Computed values

InTe, two-dimensional (2D) nanosheet by r2SCAN => enthalpy of formation -0.47 eV per atom
ZnSe in P63mc, on the lattice of MnSe by PBE => Voigt–Reuss–Hill shear modulus 24.11 GPa, VRH Young's modulus 58.55 GPa, elastic stiffness constant C$_{11}$ 66.48 GPa, elastic stiffness constant C$_{12}$ 19.55 GPa, elastic stiffness constant C$_{13}$ 13.87 GPa [measured: unstrained ZnSe (F-43m): shear modulus 29 GPa (polycrystal, 298 K), Young's modulus 70 GPa]
CoTe in P6$_{3}$/mmc by PBE => volume 17.5 Å3/atom
ordered Sn$_{0.3}$Si$_{0.7}$ in R3m, -3% biaxial (0001) strain at constant perpendicular cell length by PBEsol => DOS near E$_{F}$ (about ±0.2 eV) 0.106 states/eV per atom, E$_{strained}$ − E$_{unstrained}$ 24.55 meV atom⁻¹, average in-plane normal stress (+ tensile, − compressive) -5.791 GPa
cubic SbRb$_{3}$ by GW (G0W0@PBE) => calculated band gap E$_{g}$ 1.11 eV [measured: band gap 1.0 eV (cubic, Li3Bi type, p-type)]
SnAg in Pm$\bar{3}$m by LDA (remark: doubtful) => mean magnitude of the group velocity on the Fermi surface 11.62 10⁵ m/s
ordered Ga$_{0.625}$Al$_{0.375}$N in Cm, -0.75% axial strain in the [001] direction by SevenNet-l3i5 (machine-learned potential) => volume 11.3 Å3/atom
Al$_{6}$PAs$_{3}$Sb$_{2}$ in Cm, at p = 2 GPa by PBE => longest Sb bond length in the first coordination shell 2.655 angstrom, dilatation ΔV/V -2.980 %
Pr2CuS4 in I4/mmm, at 1 GPa by PBEsol => DOS near E$_{F}$ (about ±0.2 eV) 2.357 states/eV per atom, degree of spin polarisation around E$_{F}$ 95.40 %, maximum atom-resolved spin moment 1.887 μ_B
NbNaO$_{2}$ in P3m1 by MACE-MPA-0 (machine-learned potential) (remark: doubtful: it relaxed to a cell whose proportions differ from the given one's by over 8%; without LO-TO splitting) => highest optical phonon frequency at Γ 524 1/cm
Mo$_{2}$CrTi$_{3}$N$_{6}$ in P$\bar{6}$, +1.5% biaxial strain parallel to (0001) by LAK => magnetic moment 0.09 μB/atom
Cs2PdI6 in I4/mmm, +1% biaxial strain in the (001) plane, other dimensions held by PBEsol (remark: doubtful: the gap is so narrow that the bands may be inverted) => hole conductivity effective mass (directional harmonic mean) 1.024 m_0
Cu$_{3}$Ni in Cmmm, +2.4% biaxial (100) strain at constant perpendicular cell length by r2SCAN => DOS near E$_{F}$ (about ±0.2 eV) 0.481 states/eV per atom, mean magnitude of the group velocity on the Fermi surface 5.194 10⁵ m/s
Hg3Zn5S8 in Pm, +3% uniaxial strain along [010] by r2SCAN => calculated band gap E$_{g}$ 1.24 eV
Sc$_{2}$CuNaTe$_{4}$ in P4/mmm by AM05 (remark: without LO-TO splitting) => highest optical phonon frequency at Γ 247 1/cm
KLaSn2O6 in Fm-3m by MACE-MPA-0 (machine-learned potential) => volume 13.7 Å3/atom